{"compound": "free-standing HfO2 slab (parent phase: tetragonal P42/nmc, orientation: (001), cation layers: 6)", "system": "indexed with a = 3.6 Å, b = 3.6 Å, c = 5.2 Å, (2×1) surface cell, unpassivated", "method": "r²SCAN+rVV10", "remark": "not checked against measurements; it may have no barrier to the lower form; only metastable", "σ_surf along the 10.08 Å cell vector (tension-positive convention) [N/m]": 1.38, "surface stress ⊥ 10.08 Å cell edge (+ tensile, − compressive) [N/m]": 1.38, "shear surface stress along the 10.08 Å cell edge (absolute value) [N/m]": 5.46}